First-principles data

Fe5MnNi (space group R3m) by r2SCAN+rVV10 -> mean density of states in a window of roughly ±0.4 eV centred on EF 0.804 states/eV per atom, spin polarization near EF -59.32 %, maximum local spin moment 3.312 μB